Simulation summary

lithium holmium germanide (LiHoGe) (P-62m); DFT-r2SCAN; F_vib(50 K) 37 meV/atom; F_vib(100 K) 33 meV/atom; F_vib(200 K) 16 meV/atom; F_vib(298 K) -12 meV/atom; F_vib(600 K) -140 meV/atom; F_vib(1000 K) -367 meV/atom